Computed values

Task: estimate the PET-OMat-S (machine-learned potential) result for TiW2CrN4 in P-6m2.
Answer: energy per atom referenced to the P3m1-ordered phase with 9% unlike pairs -55.42 meV per atom

Q: What does LDA give for the lanthanum manganese copper silicide La2MnCuSi4 in Amm2?
A: The calculated band-gap energy is 0.0 eV.

Q: What does HSE06 give for the U-Ni-Al compound UNi2Al3 in P6/mmm (remark: not the ground state; doubtful)?
A: The heat of formation is -0.6 eV per atom.

Task: estimate the r2SCAN result for YPt2Sn in P63/mmc (+1.5% uniaxial strain along [1-100]).
Answer: mean density of states in a window of roughly ±0.2 eV centred on EF 0.420 states/eV per atom, strain-induced change in total energy 2.091 meV per atom and σ_uniaxial (tensile > 0) 2.209 GPa

Task: estimate the TPSS result for the Fe-Ga compound Fe7Ga in I4/mmm.
Answer: mean density of states in a window of roughly ±0.2 eV centred on EF 0.610 states/eV per atom, degree of spin polarisation around EF -16.62 % and highest spin moment of any atom 2.415 μB

Q: What does DD-r2SCANH give for CdS2O7 in P-1?
A: The calculated band-gap energy is 9.1 eV.

Task: estimate the r2SCAN+SOC result for Re3Pt12Cu in P4/mmm.
Answer: mean density of states in a window of roughly ±0.4 eV centred on EF 1.045 states/eV per atom

Task: estimate the SG4 result for CuAl2-type Mo2B.
Answer: heat of formation -0.4 eV per atom
When it is measured, the formation enthalpy is -106.8 kJ/mol (tetragonal).